{"compound": "Fe14AlSi", "space_group": "Cmmm", "method": "GAM", "net magnetization [μB/atom]": 2.1}